First-principles data

Formula, Symmetry, Case, Functional, DOS within ~0.4 eV of E_F [states/eV per atom]
Cu7Si, Fm-3m, "neutral Cu vacancy (next to 10 Cu and 2 Si), 32-atom cell", r²SCAN, 0.270
orthorhombic AlGaPdRu, "Pmmm, No. 47", -, HSE12, 0.155